Calculations on Al1 Cu4 (R$\bar{3}$m, rhombohedral) with r2SCAN meta-GGA yield a density of states N(E) averaged over approximately E$_F$ ± 0.2 eV of 0.283 states/eV per atom. With rev-vdW-DF2, we obtain for As2 Be1 Ge1 (R3m, rhombohedral) a density of states N(E) averaged over approximately E$_F$ ± 0.2 eV of 0.053 states/eV per atom. Calculations on C1 Ge3(11$\bar{2}$0) (R3m, rhombohedral) (7.1 Å film) with DFT (PBE) yield a density of states N(E) averaged over approximately E$_F$ ± 0.2 eV of 0.249 states/eV per atom. With r2SCAN meta-GGA, we obtain for the (11-20) surface of TiTaCN (R3m) (9.2 Å film) (remark: doubtful) a density of states N(E) averaged over approximately E$_F$ ± 0.2 eV of 0.288 states/eV per atom. Calculations on HfNi2Si2 (I4/mmm) with DFT (PBE) yield a density of states N(E) averaged over approximately E$_F$ ± 0.2 eV of 0.530 states/eV per atom. With r²SCAN+rVV10, we obtain for Co1 Pt1 Si4(11$\bar{2}$0) (R$\bar{3}$m, rhombohedral) (3.9 Å film) a density of states N(E) averaged over approximately E$_F$ ± 0.2 eV of 0.427 states/eV per atom. Calculations on InGaNAs (R3m) with RPBE yield a density of states N(E) averaged over approximately E$_F$ ± 0.2 eV of 0.281 states/eV per atom. Calculations on the (001) surface of NaHg (Cmcm) (5.4 Å film) with r2SCAN meta-GGA yield a density of states N(E) averaged over approximately E$_F$ ± 0.2 eV of 0.428 states/eV per atom.